Relaxed structures from a DFT study of the Ga vacancy at the Ga core of the Frank partial of vacancy type in GaAs (F-43m)

They can include metastable forms and reference structures, such as a clean host or a free molecule. Learned potentials proposed many of the starting structures, and made any amorphous part.

The defect in the dipole's cell (As308Ga307, charge -3), relaxed in r2SCAN:
615
Lattice="21.3215 -21.2769 -1.8854 20.0624 21.2769 1.9412 0 0 16.0337" pbc="T T T"
Ga 26.308 -11.015 0.031
As 26.305 -8.545 0.034
Ga 28.545 -7.524 0.014
As 33.071 -7.412 0.035
Ga 7.868 -6.644 0.043
As 28.457 -5.073 0.028
Ga 24.022 -4.511 0.042
As 7.911 -4.177 0.035
Ga 30.644 -4.044 0.035
As 35.294 -3.711 0.05
Ga 10.276 -3.616 -0.038
Ga 3.361 -2.964 0.028
As 24.187 -2.085 0.04
Ga 26.51 -1.218 0.025
As 3.501 -0.479 0.041
As 37.729 -0.346 0.047
As 19.112 -18.338 0.088
Ga 21.499 -17.578 0.091
As 21.592 -15.113 0.071
Ga 23.954 -14.334 0.061
Ga 16.946 -14.104 0.074
As 23.985 -11.864 0.05
As 17.006 -11.638 0.068
Ga 19.353 -10.946 0.063
Ga 12.43 -10.414 0.074
As 19.386 -8.494 0.061
As 12.447 -7.96 0.085
Ga 21.711 -7.745 0.052
Ga 14.813 -7.393 0.056
Ga 35.28 -6.232 0.054
As 21.721 -5.299 0.052
As 14.844 -4.962 0.057
Ga 17.187 -4.324 0.064
Ga 37.653 -2.84 0.054
As 17.234 -1.904 0.086
Ga 19.55 -1.174 0.068
Ga 12.68 -0.598 0.086
As 12.585 1.741 0.849
Ga 9.482 7.588 1.808
Ga 31.795 0.974 1.861
As 7.375 6.184 1.936
As 14.083 7.672 1.923
As 9.545 10.053 1.88
As 16.309 11.035 1.948
Ga 11.687 11.37 1.918
Ga 27.475 -14.288 2.032
As 27.489 -11.776 2.038
Ga 29.69 -10.588 2.011
As 29.757 -8.117 2.029
Ga 25.153 -7.757 2.047
Ga 31.873 -6.733 2.036
As 4.501 -3.854 2.033
Ga 34.093 -2.847 2.037
Ga 23.012 -1.258 2.032
As 7.15 -0.685 2.042
As 34.068 -0.262 2.033
Ga 4.814 0.304 2.028
Ga 38.963 0.457 2.049
As 22.998 1.171 2.043
Ga 25.321 1.922 2.03
As 4.978 2.809 2.004
As 32.155 3.458 2.003
Ga 7.391 3.606 2.007
Ga 34.533 4.019 2.017
As 25.317 4.336 2.023
As 18.533 4.525 2.046
Ga 27.675 4.874 1.999
Ga 20.824 5.296 2.028
As 34.653 6.51 2.01
As 27.732 7.32 2
As 20.846 7.737 1.996
Ga 30.104 7.847 2.007
Ga 23.163 8.468 1.998
Ga 16.328 8.59 1.967
As 30.126 10.303 1.999
As 23.191 10.913 1.984
Ga 25.533 11.588 1.989
Ga 18.614 11.867 1.966
As 25.567 14.037 1.978
As 18.643 14.325 1.954
Ga 20.983 15.101 1.967
As 21.052 17.56 1.957
As 22.685 -18.409 2.097
Ga 17.939 -17.491 2.091
As 25.13 -15.151 2.066
As 18.067 -15.011 2.078
Ga 20.429 -14.278 2.076
As 20.485 -11.813 2.067
As 13.548 -11.346 2.068
Ga 22.824 -11.044 2.056
Ga 15.899 -10.721 2.071
As 22.844 -8.586 2.056
As 15.923 -8.27 2.071
As 8.96 -7.585 2.051
Ga 18.27 -7.62 2.065
Ga 11.308 -6.975 2.058
As 25.14 -5.311 2.051
As 18.293 -5.183 2.068
As 11.323 -4.497 2.059
Ga 20.609 -4.45 2.057
Ga 27.379 -4.34 2.103
As 31.901 -4.176 2.073
Ga 13.728 -4.114 2.062
Ga 6.887 -3.183 2.051
As 20.694 -2.015 2.053
As 27.643 -1.938 2.129
As 13.695 -1.72 2.066
Ga 16.068 -1.068 2.077
As 16.245 1.325 2.088
Ga 18.515 2.093 2.059
Ga 13.974 5.271 2.128
As 11.555 4.765 2.51
As 12.737 1.497 3.373
As 10.853 6.897 3.684
Ga 29.527 -1.65 3.824
Ga 12.895 8.297 3.912
As 12.895 10.737 3.925
As 15.154 14.264 3.942
As 17.512 17.603 3.948
As 19.976 20.875 3.946
Ga 26.291 -11.033 4.045
As 12.448 -7.947 4.041
Ga 28.523 -7.565 4.042
As 33.074 -7.417 4.034
As 35.286 -3.711 4.042
Ga 3.357 -2.968 4.029
Ga 19.553 -1.166 4.047
As 3.496 -0.484 4.001
Ga 1.165 0.393 3.994
As 30.55 0.52 3.978
Ga 35.365 0.521 4.024
Ga 21.863 2.01 4.046
Ga 15.024 2.127 4.022
As 8.559 2.608 4.04
As 35.621 3.05 4.028
Ga 3.759 3.645 3.99
As 28.732 4.091 4.05
As 21.917 4.446 4.037
Ga 31.122 4.45 4.023
Ga 24.23 5.175 4.038
Ga 17.421 5.348 4.048
As 31.209 6.915 4.015
Ga 33.571 7.469 4.016
As 24.274 7.607 4.002
As 17.433 7.785 3.992
Ga 26.619 8.247 3.983
Ga 19.731 8.582 4
As 26.647 10.685 3.985
As 19.749 11.032 3.978
Ga 29.019 11.234 3.998
Ga 15.136 11.784 3.953
Ga 22.076 11.787 3.985
As 22.122 14.243 3.974
Ga 24.475 14.953 3.984
Ga 17.473 15.135 3.956
Ga 19.879 18.399 3.956
As 19.112 -18.342 4.098
Ga 21.5 -17.585 4.102
As 21.589 -15.12 4.083
Ga 23.95 -14.345 4.074
Ga 16.943 -14.112 4.08
As 23.973 -11.877 4.063
As 17.002 -11.646 4.073
Ga 19.349 -10.952 4.071
Ga 12.436 -10.401 4.057
As 26.291 -8.572 4.05
As 19.378 -8.502 4.069
Ga 21.702 -7.756 4.062
Ga 14.811 -7.373 4.081
Ga 7.869 -6.658 4.06
Ga 35.281 -6.231 4.05
As 21.702 -5.313 4.064
As 28.514 -5.172 4.062
As 14.834 -4.937 4.089
Ga 24 -4.535 4.061
Ga 17.183 -4.321 4.072
As 7.906 -4.195 4.064
Ga 30.534 -3.803 4.087
Ga 37.646 -2.839 4.061
As 24.042 -2.107 4.083
As 17.237 -1.902 4.059
Ga 26.31 -1.269 4.062
Ga 12.686 -0.789 4.122
As 37.719 -0.345 4.051
Ga 8.237 0.1 4.146
As 26.379 1.122 4.065
As 19.558 1.265 4.088
As 15.156 4.522 4.092
Ga 10.272 -3.657 4.162
Ga 11.04 3.112 4.238
As 10.339 -1.245 4.803
Ga 28.609 1.788 4.792
Ga 9.561 7.358 5.797
As 9.605 9.916 5.835
As 7.357 6.149 5.902
As 13.994 7.55 5.949
Ga 11.682 11.356 5.918
Ga 27.509 -14.312 6.049
As 27.501 -11.8 6.038
Ga 29.729 -10.652 5.966
As 29.786 -8.174 6.013
Ga 31.895 -6.749 6.043
As 4.472 -3.867 6.04
As 34.131 -0.325 6.039
Ga 4.672 0.326 6.024
Ga 31.915 0.849 6.008
Ga 25.219 1.905 6.05
As 4.958 2.813 5.994
As 32.151 3.395 6.022
Ga 7.383 3.6 6.016
Ga 34.52 4.013 6.029
As 25.337 4.335 6.035
Ga 27.672 5.04 6.03
Ga 20.808 5.286 6.043
As 34.648 6.502 6.023
As 27.713 7.44 6.015
As 20.857 7.73 6.001
Ga 30.109 7.865 6.013
Ga 16.247 8.527 5.989
Ga 23.171 8.469 6.005
As 30.134 10.32 6.007
As 23.192 10.911 5.991
As 16.286 10.992 5.966
Ga 25.538 11.567 5.996
Ga 18.594 11.845 5.979
As 25.568 14.02 5.99
As 18.632 14.309 5.965
Ga 20.973 15.092 5.974
As 21.046 17.554 5.963
As 22.696 -18.408 6.111
Ga 17.936 -17.491 6.098
As 25.147 -15.153 6.077
As 18.063 -15.011 6.087
Ga 20.425 -14.278 6.084
As 20.483 -11.813 6.076
As 13.536 -11.327 6.075
Ga 22.822 -11.043 6.067
Ga 15.896 -10.736 6.077
As 22.845 -8.584 6.065
As 15.921 -8.291 6.074
Ga 25.155 -7.751 6.055
As 8.975 -7.593 6.065
Ga 18.263 -7.628 6.074
Ga 11.357 -7.099 6.073
As 25.153 -5.303 6.059
As 18.28 -5.194 6.076
As 11.406 -4.674 6.078
Ga 20.593 -4.459 6.067
Ga 27.411 -4.351 6.062
As 31.898 -4.241 6.053
Ga 13.737 -4.01 6.095
Ga 6.838 -3.18 6.053
Ga 34.081 -2.928 6.053
As 20.621 -2.024 6.075
As 27.726 -1.932 6.058
As 13.84 -1.567 6.131
Ga 22.925 -1.258 6.073
Ga 16.186 -1.027 6.078
As 6.917 -0.663 6.076
Ga 38.967 0.453 6.057
As 22.933 1.169 6.058
As 16.045 1.377 6.127
Ga 18.38 2.11 6.077
As 18.505 4.538 6.071
Ga 13.881 5.097 6.08
As 12.102 3.454 6.382
As 10.363 -1.191 7.34
Ga 28.606 1.803 7.268
As 10.712 6.909 7.853
Ga 12.816 8.254 7.935
As 12.878 10.712 7.93
As 15.146 14.271 7.948
Ga 26.302 -11.037 8.048
Ga 28.546 -7.6 8.03
As 33.077 -7.429 8.05
As 28.521 -5.198 8.042
Ga 10.277 -3.615 7.979
Ga 3.361 -2.965 8.044
Ga 26.35 -1.254 8.041
Ga 8.294 0.212 7.976
Ga 1.17 0.394 8.032
As 30.536 0.484 8.028
As 26.388 1.135 8.04
As 8.6 2.824 8.029
As 35.619 3.046 8.034
Ga 3.779 3.643 8.002
As 28.734 4.1 8.017
As 21.919 4.45 8.046
Ga 31.124 4.456 8.017
Ga 24.227 5.183 8.023
As 31.21 6.918 8.017
Ga 33.568 7.483 8.022
As 24.27 7.613 8.019
As 17.445 7.783 7.989
Ga 26.614 8.253 8.04
Ga 19.741 8.578 7.997
As 26.643 10.687 8.015
As 19.751 11.027 7.984
Ga 29.015 11.23 8.013
Ga 15.111 11.788 7.956
Ga 22.077 11.782 7.993
As 22.114 14.237 7.981
Ga 24.465 14.942 7.988
Ga 17.467 15.14 7.963
As 17.513 17.609 7.954
Ga 19.884 18.404 7.965
As 19.999 20.88 7.956
As 19.11 -18.341 8.103
Ga 21.497 -17.581 8.107
As 21.589 -15.117 8.087
Ga 23.951 -14.342 8.078
Ga 16.945 -14.107 8.092
As 23.98 -11.876 8.067
As 17.003 -11.641 8.085
Ga 19.349 -10.951 8.08
Ga 12.429 -10.416 8.092
As 26.299 -8.578 8.051
As 19.378 -8.501 8.078
As 12.444 -7.962 8.102
Ga 21.701 -7.754 8.069
Ga 14.81 -7.395 8.073
Ga 7.868 -6.644 8.06
Ga 35.279 -6.241 8.07
As 21.702 -5.31 8.069
As 14.838 -4.964 8.073
Ga 24.002 -4.534 8.059
Ga 17.18 -4.325 8.082
As 7.912 -4.177 8.052
Ga 30.556 -3.847 8.055
As 35.29 -3.72 8.064
Ga 37.645 -2.844 8.07
As 24.07 -2.104 8.058
As 17.212 -1.905 8.104
Ga 29.495 -1.694 8.058
Ga 19.519 -1.169 8.086
Ga 12.681 -0.598 8.103
As 3.501 -0.48 8.057
As 37.715 -0.348 8.061
Ga 35.362 0.517 8.054
As 19.556 1.262 8.055
Ga 21.857 2.016 8.062
Ga 10.668 4.411 8.118
As 15.102 4.532 8.12
Ga 17.38 5.35 8.083
Ga 14.941 2.126 8.228
As 12.586 1.741 8.869
Ga 9.487 7.578 9.826
As 14.078 7.676 9.94
As 9.549 10.039 9.896
Ga 11.689 11.361 9.932
Ga 29.7 -10.609 10.034
As 29.778 -8.151 10.047
Ga 27.412 -4.357 10.032
As 31.907 -4.25 10.048
As 4.501 -3.854 10.049
As 27.711 -1.933 10.044
Ga 4.814 0.303 10.044
As 4.978 2.807 10.02
As 32.154 3.457 10.04
Ga 7.392 3.604 10.022
Ga 34.535 4.021 10.038
As 25.301 4.35 10.044
As 7.377 6.18 9.953
As 34.651 6.51 10.028
As 27.728 7.333 10.029
As 20.846 7.739 10.017
Ga 30.106 7.84 10.027
Ga 23.162 8.47 10.021
Ga 16.325 8.591 9.984
As 30.127 10.298 10.016
As 23.191 10.914 10.004
As 16.305 11.037 9.965
Ga 25.534 11.585 10.012
Ga 18.611 11.867 9.983
As 25.567 14.034 9.997
As 18.64 14.324 9.971
Ga 20.981 15.1 9.983
As 21.051 17.559 9.973
As 22.684 -18.41 10.113
Ga 17.94 -17.491 10.107
As 25.13 -15.155 10.083
As 18.067 -15.012 10.096
Ga 20.43 -14.278 10.093
Ga 27.476 -14.294 10.051
As 20.486 -11.813 10.083
As 27.492 -11.787 10.056
As 13.546 -11.348 10.086
Ga 22.825 -11.044 10.072
Ga 15.897 -10.723 10.089
As 22.846 -8.585 10.069
As 15.92 -8.272 10.088
Ga 25.157 -7.755 10.054
As 8.959 -7.587 10.068
Ga 18.265 -7.623 10.082
Ga 11.307 -6.976 10.076
Ga 31.894 -6.75 10.055
As 25.153 -5.306 10.056
As 18.285 -5.187 10.085
As 11.322 -4.498 10.077
Ga 20.598 -4.453 10.074
Ga 13.727 -4.115 10.08
Ga 6.887 -3.183 10.068
Ga 34.066 -2.907 10.061
As 20.65 -2.016 10.071
As 13.692 -1.721 10.088
Ga 22.949 -1.247 10.052
Ga 16.064 -1.067 10.102
As 7.15 -0.687 10.059
As 34.08 -0.293 10.053
Ga 38.96 0.455 10.061
Ga 31.864 0.968 10.05
As 22.986 1.18 10.063
As 16.244 1.326 10.109
Ga 25.307 1.941 10.062
Ga 18.513 2.095 10.083
As 18.532 4.526 10.067
Ga 27.654 4.895 10.054
Ga 13.972 5.273 10.144
Ga 20.823 5.298 10.051
As 11.556 4.765 10.524
As 12.736 1.497 11.393
As 10.852 6.894 11.708
Ga 12.891 8.3 11.933
As 12.89 10.74 11.949
Ga 28.522 -7.57 12.033
As 28.512 -5.179 12.033
Ga 30.537 -3.822 12.01
Ga 3.357 -2.967 12.045
As 24.044 -2.106 12.045
As 3.495 -0.483 12.017
Ga 1.164 0.393 12.009
Ga 15.022 2.129 12.042
As 35.622 3.052 12.047
Ga 3.759 3.642 12.006
As 31.209 6.912 12.036
Ga 33.57 7.467 12.036
As 24.275 7.607 12.025
As 17.431 7.786 12.009
Ga 26.622 8.238 12.022
Ga 19.729 8.583 12.02
As 26.648 10.679 12.011
As 19.747 11.033 11.995
Ga 29.019 11.233 12.014
Ga 15.133 11.785 11.972
Ga 22.075 11.787 12.004
As 22.12 14.243 11.992
As 15.151 14.265 11.963
Ga 24.474 14.954 12.001
Ga 17.47 15.134 11.974
As 17.51 17.603 11.963
Ga 19.877 18.398 11.971
As 19.973 20.874 11.96
As 19.113 -18.341 12.115
Ga 21.501 -17.585 12.118
As 21.59 -15.119 12.1
Ga 23.95 -14.345 12.089
Ga 16.944 -14.11 12.098
As 23.973 -11.877 12.079
As 17.004 -11.645 12.09
Ga 19.35 -10.951 12.087
Ga 26.29 -11.035 12.057
Ga 12.435 -10.403 12.075
As 26.29 -8.574 12.06
As 19.379 -8.501 12.084
As 12.447 -7.949 12.058
Ga 21.703 -7.755 12.074
Ga 14.811 -7.374 12.099
As 33.077 -7.421 12.068
Ga 7.868 -6.658 12.077
Ga 35.283 -6.233 12.077
As 21.703 -5.313 12.075
As 14.834 -4.938 12.108
Ga 24.001 -4.534 12.057
Ga 17.182 -4.321 12.093
As 7.906 -4.195 12.081
As 35.289 -3.713 12.068
Ga 37.648 -2.84 12.077
As 17.236 -1.902 12.085
Ga 26.311 -1.266 12.062
Ga 19.553 -1.167 12.081
Ga 12.687 -0.789 12.144
As 37.723 -0.345 12.065
As 30.582 0.491 12.086
Ga 35.373 0.524 12.05
As 26.407 1.124 12.062
As 19.56 1.265 12.112
Ga 21.866 2.008 12.076
As 8.558 2.608 12.057
As 28.74 4.066 12.075
As 21.917 4.445 12.061
Ga 31.125 4.448 12.069
As 15.154 4.525 12.11
Ga 24.229 5.176 12.069
Ga 17.419 5.349 12.068
Ga 10.272 -3.658 12.181
Ga 29.528 -1.665 12.201
Ga 8.237 0.101 12.163
Ga 11.039 3.114 12.254
As 10.338 -1.245 12.823
Ga 28.633 1.771 12.866
Ga 9.56 7.359 13.821
As 7.357 6.149 13.923
As 9.606 9.917 13.868
Ga 29.721 -10.632 13.988
As 29.766 -8.141 14.033
Ga 27.382 -4.335 13.992
As 31.899 -4.178 14.031
As 27.674 -1.938 13.967
Ga 4.671 0.327 14.041
As 4.958 2.813 14.012
Ga 7.383 3.6 14.033
As 34.651 6.503 14.041
As 27.72 7.398 14.045
As 13.991 7.552 13.968
As 20.856 7.729 14.019
Ga 30.106 7.867 14.031
Ga 16.245 8.529 14.007
Ga 23.171 8.467 14.026
As 30.131 10.32 14.023
As 23.192 10.91 14.009
As 16.285 10.994 13.984
Ga 11.683 11.354 13.95
Ga 25.537 11.568 14.015
Ga 18.593 11.847 13.996
As 25.568 14.021 14.007
As 18.631 14.31 13.983
Ga 20.972 15.093 13.991
As 21.046 17.555 13.978
As 22.696 -18.406 14.128
Ga 17.938 -17.488 14.116
As 25.146 -15.15 14.094
As 18.066 -15.009 14.105
Ga 20.426 -14.276 14.101
Ga 27.508 -14.307 14.067
As 20.485 -11.811 14.092
As 27.499 -11.79 14.056
As 13.539 -11.324 14.092
Ga 22.822 -11.041 14.083
Ga 15.899 -10.732 14.094
As 22.844 -8.583 14.079
As 15.926 -8.288 14.091
Ga 25.152 -7.752 14.063
As 8.974 -7.592 14.082
Ga 18.269 -7.625 14.09
Ga 11.357 -7.099 14.09
Ga 31.88 -6.743 14.06
As 25.143 -5.306 14.064
As 18.29 -5.19 14.093
As 11.406 -4.674 14.096
Ga 20.605 -4.456 14.084
Ga 13.738 -4.011 14.114
As 4.471 -3.865 14.056
Ga 6.838 -3.18 14.07
Ga 34.113 -2.877 14.077
As 20.666 -2.023 14.093
Ga 22.989 -1.268 14.091
Ga 16.188 -1.027 14.102
As 6.916 -0.661 14.092
As 34.148 -0.3 14.061
Ga 38.971 0.455 14.073
As 22.96 1.161 14.075
As 16.046 1.376 14.145
Ga 25.253 1.888 14.063
Ga 18.381 2.109 14.098
As 32.157 3.392 14.059
Ga 34.519 4.013 14.052
As 25.349 4.32 14.053
As 18.504 4.537 14.09
Ga 27.697 4.985 14.077
Ga 13.879 5.1 14.099
Ga 20.807 5.285 14.065
As 13.842 -1.568 14.152
Ga 31.897 0.839 14.172
As 12.098 3.459 14.401
As 10.361 -1.191 15.357
Ga 28.772 1.621 15.354
As 10.711 6.91 15.876
As 30.55 0.027 16.034
Ga 8.293 0.213 15.992
As 8.598 2.826 16.048
Ga 3.779 3.645 16.02
As 28.775 3.991 16.039
Ga 31.136 4.477 16.033
Ga 24.235 5.169 16.039
As 31.209 6.933 16.033
Ga 33.57 7.485 16.039
As 24.274 7.604 16.034
As 17.445 7.783 16.005
Ga 12.816 8.253 15.957
Ga 19.74 8.579 16.013
As 12.882 10.71 15.957
As 26.643 10.682 16.03
As 19.751 11.028 16
Ga 29.014 11.231 16.029
Ga 15.113 11.788 15.977
Ga 22.076 11.783 16.009
As 22.114 14.238 15.998
As 15.15 14.271 15.972
Ga 24.464 14.945 16.004
Ga 17.47 15.142 15.982
As 17.516 17.61 15.971
Ga 19.885 18.405 15.982
As 20.001 20.88 15.972
Ga 1.17 0.396 16.05
Ga 35.379 0.514 16.078
As 26.451 1.156 16.05
As 19.566 1.258 16.069
Ga 21.87 2.006 16.074
As 35.627 3.046 16.052
Ga 10.665 4.415 16.138
As 21.924 4.443 16.061
As 15.101 4.531 16.136
Ga 17.378 5.351 16.099
Ga 26.618 8.246 16.051
Ga 14.941 2.126 16.243
